DFT-HSE06 gives the (010) surface of Ca3Al2Si2 in Immm (11.1 Å film) (remark: doubtful: it includes the strain energy of another functional's geometry) a surface energy σ of 0.97 J/m2.